DFT results

- orthorhombic SrCaSnO4 (No. 63): HSE06 calculated electronic band gap 4.52 eV
- layered hexagonal MgMoN2, Pb_Mo defect, 1 in every 8 substituted: HSE06 calculated widest band gap in the vicinity of the Fermi level 0.483 eV, calculated energy gap between occupied and unoccupied states 0.000 eV
- ScSCl (Pmmn), Zr substituting for Sc, 1 in 8: r²SCAN+D3(BJ) a 3.668 Å, unit-cell edge length b 5.110 Å, lattice constant c 7.274 Å, average distance from the dopant site to its 6 nearest neighbors 2.544 Å, volumetric strain based on volume per atom -0.716 %
- tetragonal MgCd5Te6 (No. 115), Cd_i⁰ defect, supercell size: 24 atoms: r2SCAN maximum atomic displacement in the host lattice 0.196 Å